Computed values

interstitial O atom near the interface of Al$_2$SiO$_5$ with GaN(0001), 4.6 Å deep in amorphous Al$_2$SiO$_5$, from the N-face GaN(000$\bar{1}$) interface (no. 2), bonded to 2 Al and 1 O (charge 0) or to 2 Al (charge -2) by HISS (remark: one site in one model; a metastable level in HSE06; includes a wider rearrangement of the stack; the defect moves or rebonds away from this site; its depth differs with its charge; the same calculation in HSE06 missed its lab check) => transition level above valence band of GaN (-1/-2) 1.37 eV